DFT results

Task: estimate the DFT-PBEsol result for CdSrO2 (R-3m) (carriers: electrons, per-atom: 0.1).
Answer: superconducting temperature with 0.1 electrons per atom 12.8 K, superconducting temperature by anisotropic theory with 0.1 electrons per atom 12.5 K, electron-phonon coupling λ with 0.1 electrons per atom 0.96 and logarithmic mean energy of the phonons that couple with 0.1 electrons per atom 17.0 meV